{"compound": "cubic TaRu3 intermetallic", "space_group": "Pm-3m, No. 221", "method": "PET-MAD-S 1.6 (machine-learned potential)", "bulk elastic modulus [GPa]": 237}